Calculated properties

Within HSE06 on r2SCAN+rVV10 geometries, monoclinic Hf0.5Zr0.5O2 (P21/c) with uncompensated O vacancies on 1.56% of O sites (polar-phase (111) in-plane lattice, ε_∥ = -2%, this phase in its lowest-energy epitaxial orientation, single quasirandom Hf16Zr16O63 supercell) (remark: not checked against measurements; the monoclinic phase is strongly distorted) is found to have an energy difference from the polar Pca2_1 film, E − E_film(Pca2_1) of -15.8 meV per formula unit.
Within LDA, polar orthorhombic (Pca21) Hf0.5Zr0.5O2 with Ga on 12.5% of the cation sites and compensating vacancies on 3.12% of the O sites (clamped to the polar phase's (001) plane at +2% biaxial strain, in its own lowest orientation, one quasi-random Hf14Zr14Ga4O62 cell) (remark: not checked against measurements; the polar phase is strongly distorted) is found to have an energy difference from the polar Pca2_1 film, E − E_film(Pca2_1) of -13.7 meV per formula unit.
P42/nmc-phase ZrO2 whose cation sites are 6.25% La and whose O sites are 1.56% vacant, the vacancies compensating the dopant (polar-phase (001) in-plane lattice, ε_∥ = 0%, this phase in its lowest-energy epitaxial orientation, single quasirandom Zr30La2O63 supercell) was studied in LDA (remark: the same calculation in r2SCAN+rVV10 missed its lab check), where its energy difference from the polar Pca2_1 film, E − E_film(Pca2_1) equals -4.2 meV per formula unit.
indium-doped ZrO2, antipolar orthorhombic phase (Pbca), 6.25% of cation sites doped, 1.56% of oxygen sites vacant as compensation (polar-phase (111) in-plane lattice, ε_∥ = -2%, this phase in its lowest-energy epitaxial orientation, single quasirandom Zr30In2O63 supercell) was studied in PBEsol (remark: not checked against measurements), where its energy difference from the polar Pca2_1 film, E − E_film(Pca2_1) equals -12.2 meV per formula unit.
Within r2SCAN+rVV10, magnesium-doped HfO2, antipolar orthorhombic phase (Pbca), 6.25% of cation sites doped, 3.12% of oxygen sites vacant as compensation (polar-phase (111) in-plane lattice, ε_∥ = +2%, this phase in its lowest-energy epitaxial orientation, single quasirandom Hf30Mg2O62 supercell) (remark: not checked against measurements) is found to have an energy difference from the polar Pca2_1 film, E − E_film(Pca2_1) of 1.1 meV per formula unit.
Within PBEsol, polar orthorhombic (Pca21) HfO2 with Er on 6.25% of the cation sites and compensating vacancies on 1.56% of the O sites (clamped to the polar phase's (001) plane at 0% biaxial strain, in its own lowest orientation, one quasi-random Hf30Er2O63 cell) (remark: not checked against measurements) is found to have an energy difference from the polar Pca2_1 film, E − E_film(Pca2_1) of 0.0 meV per formula unit.
polar orthorhombic (Pca21) ZrO2 with Nd on 6.25% of the cation sites and compensating vacancies on 1.56% of the O sites (clamped to the polar phase's (111) plane at 0% biaxial strain, in its own lowest orientation, one quasi-random Zr30Nd2O63 cell) was studied in PBEsol (remark: not checked against measurements), where its energy difference from the polar Pca2_1 film, E − E_film(Pca2_1) equals 0.0 meV per formula unit.
Within PBEsol, lanthanum-doped HfO2 in the polar Pca2_1 phase, La on 6.25% of cation sites with compensating V_O on 1.56% of O sites (polar-phase (001) in-plane lattice, ε_∥ = -3%, this phase in its lowest-energy epitaxial orientation, single quasirandom Hf30La2O63 supercell) (remark: not checked against measurements) is found to have an energy difference from the polar Pca2_1 film, E − E_film(Pca2_1) of -56.1 meV per formula unit.
monoclinic (P21/c) ZrO2 with Be on 3.12% of the cation sites and compensating vacancies on 1.56% of the O sites (clamped to the polar phase's (001) plane at -2% biaxial strain, in its own lowest orientation, one quasi-random Zr31BeO63 cell) was studied in HSE06 on r2SCAN+rVV10 geometries (remark: not checked against measurements), where its energy difference from the polar Pca2_1 film, E − E_film(Pca2_1) equals -63.7 meV per formula unit.
Within HSE06 on r2SCAN+rVV10 geometries, barium-doped HfO2 in the polar Pca2_1 phase, Ba on 6.25% of cation sites with compensating V_O on 3.12% of O sites (polar-phase (001) in-plane lattice, ε_∥ = 0%, this phase in its lowest-energy epitaxial orientation, single quasirandom Hf30Ba2O62 supercell) (remark: not checked against measurements) is found to have an energy difference from the polar Pca2_1 film, E − E_film(Pca2_1) of 0.0 meV per formula unit.
Sr-doped monoclinic Hf0.5Zr0.5O2 (P21/c) with Sr on 6.25% of cation sites and charge-compensating vacancies on 3.12% of O sites (polar-phase (001) in-plane lattice, ε_∥ = +2%, this phase in its lowest-energy epitaxial orientation, single quasirandom Hf15Zr15Sr2O62 supercell) was studied in HSE06 on r2SCAN+rVV10 geometries (remark: not checked against measurements), where its energy difference from the polar Pca2_1 film, E − E_film(Pca2_1) equals -62.4 meV per formula unit.
P42/nmc-phase ZrO2 whose cation sites are 3.12% Zn and whose O sites are 1.56% vacant, the vacancies compensating the dopant (polar-phase (001) in-plane lattice, ε_∥ = -2%, this phase in its lowest-energy epitaxial orientation, single quasirandom Zr31ZnO63 supercell) was studied in PBEsol (remark: the same calculation in r2SCAN+rVV10 missed its lab check), where its energy difference from the polar Pca2_1 film, E − E_film(Pca2_1) equals 4.4 meV per formula unit.
Within r2SCAN, the P21/c phase of HfO2 (polar-phase (101) in-plane lattice, ε_∥ = +3%, this phase in its lowest-energy epitaxial orientation) (remark: not checked against measurements) is found to have an energy difference from the polar Pca2_1 film, E − E_film(Pca2_1) of -61.6 meV per formula unit.
antipolar orthorhombic (Pbca) HfO2 with Y on 12.5% of the cation sites and compensating vacancies on 3.12% of the O sites (clamped to the polar phase's (001) plane at 0% biaxial strain, in its own lowest orientation, one quasi-random Hf28Y4O62 cell) was studied in r2SCAN+rVV10 (remark: not checked against measurements), where its energy difference from the polar Pca2_1 film, E − E_film(Pca2_1) equals -4.3 meV per formula unit.
Within r2SCAN, monoclinic (P21/c) Hf0.5Zr0.5O2 (clamped to the polar phase's (011) plane at -3% biaxial strain, in its own lowest orientation, one quasi-random Hf16Zr16O64 cell) (remark: not checked against measurements) is found to have an energy difference from the polar Pca2_1 film, E − E_film(Pca2_1) of -106.0 meV per formula unit.
Within PBEsol, monoclinic HfO2 (P21/c) alloyed with Al and Ta at 6.25% and 6.25% of the metal sites, respectively (polar-phase (001) in-plane lattice, ε_∥ = -2%, this phase in its lowest-energy epitaxial orientation, single quasirandom Hf28Al2Ta2O64 supercell) (remark: not checked against measurements) is found to have an energy difference from the polar Pca2_1 film, E − E_film(Pca2_1) of -54.8 meV per formula unit.